DFT results

TiSn₂S₂Se₄ (space group #8), I substitutional on Se (I_Se) (site 1 of 4), 1 out of 12 by r²SCAN-L (remark: doubtful: it includes the strain energy of another functional's geometry) → substitution energy -0.23 eV
Sc₇Si₂Te₂ (space group #44) by HISS → density of states within about 0.4 eV of the Fermi level 0.564 states/eV per atom